{"formula": "monoclinic TaAs2 (100) grown on cubic CuI (110)", "xc": "r2SCAN+rVV10", "minimum interfacial distance [Å]": 2.39, "interface dipole potential [eV]": 0.448}
{"formula": "tetragonal Pt3Ge (101) grown on trigonal MgO2H2 (0001)", "xc": "r2SCAN+rVV10", "minimum interfacial distance [Å]": 2.54, "interface dipole potential [eV]": 1.01}
{"formula": "P63/mmc Ru(10-11) on Fd-3m C(100), fit 4", "xc": "r2SCAN+rVV10", "minimum interfacial distance [Å]": 1.95, "interface dipole potential [eV]": -0.567}
{"formula": "hexagonal Ru (0001) grown on trigonal SiO2 (01-11), coincidence cell 3", "xc": "r2SCAN+rVV10", "minimum interfacial distance [Å]": 2.12, "interface dipole potential [eV]": 0.206}
{"formula": "rock-salt InTe (111) grown on cubic GaP (110)", "xc": "r2SCAN+rVV10", "minimum interfacial distance [Å]": 2.57, "interface dipole potential [eV]": -0.522}
{"formula": "cubic TiW (110) [bcc (110)] grown on orthorhombic Zn2SnO4 (100) [spinel (110)]", "xc": "r2SCAN+rVV10", "minimum interfacial distance [Å]": 1.90, "interface dipole potential [eV]": 0.0270}
{"formula": "B2 HoRh (110) grown on SiO2 (001) (I-42d)", "xc": "r2SCAN+rVV10", "minimum interfacial distance [Å]": 2.11}
{"formula": "hexagonal Ru (10-10) grown on rhombohedral CdCl2 (0001)", "xc": "r2SCAN+rVV10", "minimum interfacial distance [Å]": 2.50, "interface dipole potential [eV]": -0.114}
{"formula": "tetragonal Ti5Te4 (110) grown on hexagonal BN (0001), coincidence cell 2", "xc": "r2SCAN+rVV10", "minimum interfacial distance [Å]": 3.46, "interface dipole potential [eV]": 0.292}
{"formula": "fcc Au (100) grown on rock-salt CdO (100)", "xc": "r2SCAN+rVV10", "minimum interfacial distance [Å]": 2.42, "interface dipole potential [eV]": 0.823}
{"formula": "rhombohedral Bi (01-12) grown on monoclinic HfO2 (11-1)", "xc": "r2SCAN+rVV10", "minimum interfacial distance [Å]": 2.50, "interface dipole potential [eV]": 0.0108}
{"formula": "cubic Laves phase ScNi2 (100) grown on rhombohedral CdCl2 (0001)", "xc": "r2SCAN+rVV10", "minimum interfacial distance [Å]": 2.36, "interface dipole potential [eV]": 0.197}
{"formula": "fcc Pt (111) grown on cubic CdS (111)B, coincidence cell 2", "xc": "r2SCAN+rVV10", "minimum interfacial distance [Å]": 2.39, "interface dipole potential [eV]": 0.505}
{"formula": "face-centered cubic Ag (100) grown on tetragonal Cu2ZnSiTe4 (001)", "xc": "r2SCAN+rVV10", "minimum interfacial distance [Å]": 2.65, "interface dipole potential [eV]": 0.0592}
{"formula": "hexagonal Co (0001) grown on cubic C (111)", "xc": "r2SCAN+rVV10", "minimum interfacial distance [Å]": 1.98}
{"formula": "Fm-3m Pt(111) on P63mc InN(0001)A", "xc": "r2SCAN+rVV10", "minimum interfacial distance [Å]": 1.96, "interface dipole potential [eV]": 0.748}
{"formula": "Fm-3m CaS(100) on P-4m2 Si3Ge(110) [diamond structure (100)]", "xc": "r2SCAN+rVV10", "minimum interfacial distance [Å]": 2.33, "interface dipole potential [eV]": -2.21}
{"formula": "fluorite-type PtIn2 (111) grown on tetragonal Bi2O2Se (101)", "xc": "r2SCAN+rVV10", "minimum interfacial distance [Å]": 2.21, "interface dipole potential [eV]": 0.659}
{"formula": "body-centered tetragonal In (001) grown on cubic BeSe (100)", "xc": "r2SCAN+rVV10", "minimum interfacial distance [Å]": 2.51, "interface dipole potential [eV]": -0.752}
{"formula": "cubic V3Si (100) grown on rock-salt MgO (100)", "xc": "r2SCAN+rVV10", "minimum interfacial distance [Å]": 1.99, "interface dipole potential [eV]": 1.57}
{"formula": "α-Al (111) grown on rhombohedral InF3 (0001)", "xc": "r2SCAN+rVV10", "minimum interfacial distance [Å]": 1.77, "interface dipole potential [eV]": -0.789}
{"formula": "hexagonal Hf5Ge3 (0001) grown on cubic ZnSe (111)B, coincidence cell 3", "xc": "r2SCAN+rVV10", "minimum interfacial distance [Å]": 2.60, "interface dipole potential [eV]": -2.01}
{"formula": "tetragonal Zr5Te4 (110) grown on monoclinic Ba2Bi2O5 (100)", "xc": "r2SCAN+rVV10", "minimum interfacial distance [Å]": 1.94, "interface dipole potential [eV]": 1.04}
{"formula": "tetragonal Hf3Ge2 (100) grown on cubic SrO (100)", "xc": "r2SCAN+rVV10", "minimum interfacial distance [Å]": 2.01, "interface dipole potential [eV]": 2.38}